Simulation summary

RuTi (Pm-3m), C trapped at a vacancy of Ti
functional: r²SCAN
remark: not checked against measurements
log₁₀ c_v for 50% C trapping at 100 °C (c_v in vacancies per host atom): -6.5
log₁₀ c_v for 50% C trapping at 400 °C (c_v in vacancies per host atom): -4.1
log₁₀ c_v for 50% C trapping at 800 °C (c_v in vacancies per host atom): -2.9